Simulation summary

At the EV93 level, a sheet of TlCdF2Br (P4mm) (3 layers) (remark: doubtful) shows a work function Φ of 1.85 eV.